Computed values

crystal  space group  case  method  result  measured
Hf3Pd2  I4/mmm  without spin polarization  r²SCAN  ρ 13.12 g/cm³; cohesive energy E_c 5.99 eV per atom; DOS at E_F 0.96 per eV per atom  -
LiRhSe2  P-3m1  -  PBEsol  volume per atom 17.5 Å³/atom  -
Ba2HfTiO6  Amm2  -  r²SCAN  theoretical minimum direct band gap 3.56 eV  -
InLaTe2  R-3m  -  r2SCAN+rVV10  magnetic moment per atom 0.00 μ_B/atom  -
BClO3Si  P-3  -  vdW-DF-cx  magnetic moment per atom 0.00 μ_B/atom  -
dialuminum tritelluride  Cc  -  HSE06  theoretical VBM–CBM gap 2.14 eV  Al2Te3 (phase not stated): band gap 2.4 eV
AgP3Se6  R3  -  optB86b-vdW  ρ 4.76 g/cm³; decomposition energy ΔE_d (compound minus competing phases) 9 meV per atom  -
antimony selenide iodide  Pnma  -  HSE06  theoretical minimum direct band gap 2.02 eV  -